With DFT-r2SCAN, we obtain for As₂Cd₂O₇ (C2/m) (fixed Mg₂As₂O₇ cell) a hole mass (harmonic mean over directions) of 1.490 m_e.

Calculations on Mg₄O₈SiTi (F4̄3m) with DFT-PBEsol yield a hole mass (harmonic mean over directions) of 2.143 m_e, a shear modulus (Hill average) of 94.36 GPa, a Young's modulus (Hill average) of 239.0 GPa, an elastic constant C11 of 281.3 GPa and an elastic constant C12 of 115.4 GPa.

With DFT (LDA), we obtain for C₃SiSn (R3m) a hole mass (harmonic mean over directions) of 0.392 m_e.

Calculations on ordered Na₀.₅Li₀.₅NbO₂ (P3̄m1) with DFT-PBE yield a hole mass (harmonic mean over directions) of 0.679 m_e, a shear modulus (Hill average) of 98.49 GPa, a Young's modulus (Hill average) of 242.9 GPa, an elastic constant C11 of 388.3 GPa and an elastic constant C12 of 106.0 GPa.

With DFT (LDA), we obtain for hexagonal CdSe (P = 2 GPa) a hole mass (harmonic mean over directions) of 0.179 m_e. In experiments on CdSe (P63mc) at ambient pressure, the hole mass is 0.6 m_e.

Calculations on AlN₄Sc₂Y (Pm) (fixed YGa₂AlN₄ cell) with LAK yield a hole mass (harmonic mean over directions) of 1.597 m_e.

Calculations on Mg₂N₂Sr (P4mm) (-1.5% strain along the [100] axis, no transverse cell relaxation) with AM05 yield a hole mass (harmonic mean over directions) of 1.104 m_e, an energy relative to the unstrained cell of 2.048 meV/atom and a uniaxial stress, positive in tension of -2.763 GPa.

Calculations on alpha-LiH2N (I-4) with AM05 yield a hole mass (harmonic mean over directions) of 3.961 m_e.